Task: estimate the B3LYP-D4/C-PCM result for the third transition state in the aqueous cleavage of the Si-Si bond of Si(GeH3)(SiH3)(OH)-SiH3 (a cluster model of SiGe) by F⁻ (3 further explicit waters, etchant at 1 mol/L, associative path; at this point: H transfer).
Answer: Si-Si distance (bond to the leaving group) 4.045 Å and magnitude of the imaginary frequency 900 cm-1

Task: estimate the ωB97X-D3(BJ) result for the reactant complex of the gas-phase oxidative addition Ru(CH2CHCHCH2)(CO)2 + Si2H6 → Ru(CH2CHCHCH2)(SiH3)2(CO)2 (singlet).
Answer: Si-Si distance (bond that the reaction breaks) 2.33 Å, Si-Si Mayer bond order (bond that the reaction breaks) 0.93, Ru-Si distance (shorter bond that the reaction forms) 2.42 Å, Ru-Si Mayer bond order (shorter bond that the reaction forms) 0.68, Ru-Si distance (longer bond that the reaction forms) 3.82 Å and Ru-Si Mayer bond order (longer bond that the reaction forms) 0.03